Computed values

Crystal; Symmetry; System; Theory; Remark; Result
D022 Pd3V; -; point defect Au_Pd (site 1 of 2), site fraction 1/24; HSE12s; -; "density of states within about 0.4 eV of the Fermi level 0.397 states/eV per atom; spin polarisation near the Fermi level 1.52 %; largest spin moment on one atom 2.336 μB"
Al3Cu2; P-3m1, No. 164; bismuth on the aluminum site (11-fold site), 1-in-18 replacement; DFT (r2SCAN); -; density of states within about 0.4 eV of the Fermi level 0.259 states/eV per atom
full-Heusler Ru2SnZr; -; -; rev-vdW-DF2; -; density of states within about 0.4 eV of the Fermi level 0.218 states/eV per atom
infinite-layer CaCuO2; -; point defect Te_Cu, site fraction 1/8; DFT (r2SCAN); -; density of states within about 0.4 eV of the Fermi level 0.133 states/eV per atom
C7Hf6Nb; R-3m; neutral point defect O_i, calculated in a cell of 42 atoms; DFT-PBEsol; -; density of states within about 0.4 eV of the Fermi level 0.205 states/eV per atom
Nb2W3MoC6; Pmm2; neutral C vacancy (site 3 of 6), 48-atom cell; DFT (r2SCAN); -; density of states within about 0.4 eV of the Fermi level 0.411 states/eV per atom
CGe13; I-4m2; -; GFN1-xTB (tight binding); -; density of states within about 0.4 eV of the Fermi level 0.093 states/eV per atom
Sr2Ni4Ga3Sn; C222; Al substituting for Ga (4-fold site), 1 in 9; WC; -; density of states within about 0.4 eV of the Fermi level 0.597 states/eV per atom
HfNbSe2Te2; Cm; -; r2SCAN+rVV10; doubtful: the average over energy may be far from the value at the Fermi level itself, and can even change the other way; density of states within about 0.4 eV of the Fermi level 0.481 states/eV per atom
PS3Sc8Te3; R-3m; neutral point defect N_i, calculated in a cell of 30 atoms; DFT (r2SCAN); -; density of states within about 0.4 eV of the Fermi level 0.522 states/eV per atom
Au4Ca2Ga3Sn; P-4m2; neutral point defect V_Au (site 2 of 3), calculated in a cell of 30 atoms; r2SCAN+SOC; -; density of states within about 0.4 eV of the Fermi level 0.394 states/eV per atom
CeRuSi3; I4mm; point defect Os_Ru, site fraction 1/5; DFT-PBEsol; -; density of states within about 0.4 eV of the Fermi level 1.598 states/eV per atom
IrRu5; P-62m; neutral point defect V_Ru (next to 2 Ir and 10 Ru), calculated in a cell of 36 atoms; DFT (r2SCAN); -; density of states within about 0.4 eV of the Fermi level 0.841 states/eV per atom
RuIrNi2Al4; R-3m; neutral Ir vacancy, 32-atom cell; r2SCAN+SOC; -; density of states within about 0.4 eV of the Fermi level 0.387 states/eV per atom
WC-type HfS; P-6m2; -; HISS; -; density of states within about 0.4 eV of the Fermi level 0.054 states/eV per atom
L12 NbRh3; -; -; vdW-DF-cx; -; density of states within about 0.4 eV of the Fermi level 0.637 states/eV per atom